SrTiGe2O7 [C2, No. 5] by r2SCAN -> powder SHG coefficient 3.08 pm/V, largest nonlinear optical coefficient d with fundamental and second harmonic polarised in the same direction 5.23 pm/V, nonlinear optical Miller delta δM 0.122 pm/V
CuBeGaSe3 [Cm, No. 8] by r2SCAN -> powder SHG coefficient 23.0 pm/V, largest nonlinear optical coefficient d with fundamental and second harmonic polarised in the same direction 44.5 pm/V, nonlinear optical Miller delta δM 0.077 pm/V
BaAl2GeS6 [P1, No. 1] by r2SCAN -> powder SHG coefficient 9.17 pm/V, largest nonlinear optical coefficient d with fundamental and second harmonic polarised in the same direction 14.2 pm/V, nonlinear optical Miller delta δM 0.160 pm/V
LaYO2(O2) [Cm, No. 8] by r2SCAN -> powder SHG coefficient 3.44 pm/V, largest nonlinear optical coefficient d with fundamental and second harmonic polarised in the same direction 8.12 pm/V, nonlinear optical Miller delta δM 0.123 pm/V
β-BaMo2TeO9 by r2SCAN -> powder SHG coefficient 3.28 pm/V, largest nonlinear optical coefficient d with fundamental and second harmonic polarised in the same direction 5.51 pm/V, nonlinear optical Miller delta δM 0.088 pm/V
Tl3VS4 [I-43m] by r2SCAN -> powder SHG coefficient 14.9 pm/V, largest nonlinear optical coefficient d with fundamental and second harmonic polarised in the same direction 20.4 pm/V, index of refraction (n) 2.729, nonlinear optical Miller delta δM 0.056 pm/V
β-GaO(OH) [Pmn21] by r2SCAN -> powder SHG coefficient 0.75 pm/V, largest nonlinear optical coefficient d with fundamental and second harmonic polarised in the same direction 1.09 pm/V, nonlinear optical Miller delta δM 0.041 pm/V
Mg2GaSbO6 [R3] by r2SCAN -> powder SHG coefficient 1.72 pm/V, largest nonlinear optical coefficient d with fundamental and second harmonic polarised in the same direction 2.96 pm/V, nonlinear optical Miller delta δM 0.091 pm/V
CaCu2GeS4 [I-42m, No. 121] by r2SCAN -> powder SHG coefficient 15.7 pm/V, largest nonlinear optical coefficient d with fundamental and second harmonic polarised in the same direction 21.5 pm/V, nonlinear optical Miller delta δM 0.084 pm/V
CdZnSe2 [P-4m2] by r2SCAN -> powder SHG coefficient 22.5 pm/V, largest nonlinear optical coefficient d with fundamental and second harmonic polarised in the same direction 30.8 pm/V, nonlinear optical Miller delta δM 0.136 pm/V
InTiF5 [Immm, No. 71] by r2SCAN+U -> powder SHG coefficient 0.00 pm/V, largest nonlinear optical coefficient d with fundamental and second harmonic polarised in the same direction 0.00 pm/V
cubic yttrium oxyfluoride [F-43m, No. 216] by r2SCAN -> powder SHG coefficient 4.89 pm/V, largest nonlinear optical coefficient d with fundamental and second harmonic polarised in the same direction 6.69 pm/V, index of refraction (n) 1.826, nonlinear optical Miller delta δM 0.385 pm/V [observed: YOF (orthorhombic): refractive index 1.76 (at 589 nm)]
PbB4O7 [Pmn21] by r2SCAN -> powder SHG coefficient 1.50 pm/V, largest nonlinear optical coefficient d with fundamental and second harmonic polarised in the same direction 2.14 pm/V, nonlinear optical Miller delta δM 0.077 pm/V
yttrium oxide hydroxide nitrate [P21, No. 4] by r2SCAN -> powder SHG coefficient 0.37 pm/V, largest nonlinear optical coefficient d with fundamental and second harmonic polarised in the same direction 0.61 pm/V, nonlinear optical Miller delta δM 0.052 pm/V
CaGeSeO6 [P312, No. 149] by r2SCAN -> powder SHG coefficient 0.87 pm/V, largest nonlinear optical coefficient d with fundamental and second harmonic polarised in the same direction 1.26 pm/V, nonlinear optical Miller delta δM 0.063 pm/V
beta-NaFeO2-type cadmium germanium nitride by r2SCAN -> powder SHG coefficient 3.21 pm/V, largest nonlinear optical coefficient d with fundamental and second harmonic polarised in the same direction 4.99 pm/V, nonlinear optical Miller delta δM 0.024 pm/V